DFT results

PBEsol predicts that ZnGe2O5 in P-1, #2 has an average volume per atom of 10.5 A^3/atom.

HSE06+D3 predicts that C4Cl3CoO4Si in R3, #146 (pressure: 4.5 GPa) has a cell length a of 9.203 Å, a cell length c of 8.315 Å, a density of 2.495 g/cc, a mean nearest-neighbour distance of 1.463 Å, a minimum distance from C to its nearest neighbors of 1.132 Å and a maximum first-shell C–neighbour separation r_max of 1.140 Å.

r²SCAN gives ordered BaAl0.5Ga0.5SnH in P3m1, #156 (uniaxial [0001] strain of +2.25%) an average volume per atom of 24.7 A^3/atom.

PBEsol gives Ti2CuAl in Pmmm (at 8 GPa) an average volume per atom of 13.9 A^3/atom.

r²SCAN gives Ti2Rh in I4/mmm (-3% uniaxial strain along [001]) an average volume per atom of 15.0 A^3/atom.

r²SCAN predicts that Mg4CuGa in I422 (+1.6% biaxial strain in the (110) plane) has a perpendicular strain ε⊥ along the (110) normal of -0.922 %.

r²SCAN predicts that Rh3Co2Ru3 in Pmm2, #25 (pressure: 2.5 GPa) has a net spin moment of 0.56 μ_B/atom.

HSE06+D3 gives C5H5FIN in P21/m an average volume per atom of 13.9 A^3/atom.

PBEsol gives MnNb8 in I4/mmm, #139 a compression modulus of 191 GPa.

PBEsol predicts that ordered Sc0.5In0.5N in Cm, #8 (remark: doubtful) has an electron band mass of 0.32 m_0.

PBEsol predicts that CoRh2 in C2/m, #12 (uniaxial [010] strain of +1.5%) has a density of states N(E) averaged over approximately EF ± 0.2 eV of 1.415 states/eV per atom, a spin polarization near EF of 11.78 %, a largest atomic spin magnetic moment of 1.857 μ_B, an E_strained − E_unstrained of 2.950 meV per atom and a uniaxial stress σ (positive in tension) of 4.955 GPa.

MACE-MPA-0 (machine-learned potential) gives TaLi3S3Te in R3m, #160 a frequency of the lowest Γ-point optical mode (negative values denote imaginary frequencies) of 61.15 1/cm.

r²SCAN gives RuCrP in Pnma, #62 (pressure: 7.5 GPa) a net spin moment of 0.00 μ_B/atom.

PET-OMat-S (machine-learned potential) predicts that CuCa2Ge2 in C2/m, #12 has an average volume per atom of 21.6 A^3/atom.

rev-vdW-DF2 gives SPF3 in Pnma, #62 an electron band mass of 1.10 m_0.

PBEsol gives CoZnKH6 in P312, #149 an E_form of -0.16 eV per atom.

PET-OMat-S (machine-learned potential) gives Bi2Sb2Se3Te3 in Imm2 (remark: without LO-TO splitting) a highest optical phonon frequency at Γ of 149 1/cm.

PBEsol gives Hg4PbS5 in I4/mmm, #139 (pressure: 2 GPa) a density of states N(E) averaged over approximately EF ± 0.2 eV of 0.309 states/eV per atom.

PBEsol gives K2CsCl3 in P-3m1, #164 a calculated band-gap energy of 4.95 eV.

r2SCAN+rVV10 predicts that PtP in R-3m has a density of 11.48 g/cc, a mean nearest-neighbour distance of 2.363 Å, a cell length a of 3.920 Å, a cell length c of 14.74 Å and a ⟨dNN⟩ (P site, 7-fold coordination) of 2.612 Å.

r2SCAN+rVV10 predicts that Ga3Ru7 in C2/m, #12 (using the Fe7Ga3 cell parameters) has a calculated band-gap energy of 0.00 eV.

HSE06 gives RhCo3 in P-6m2 a net spin moment of 1.58 μ_B/atom.

rVV10 gives tetragonal CHN (pressure: 0.5 GPa) (remark: without LO-TO splitting) a highest optical phonon frequency at Γ of 3104 1/cm.

HSE06 gives Bi2GeN2O2 in P-3m1, #164 a calculated band-gap energy of 1.82 eV.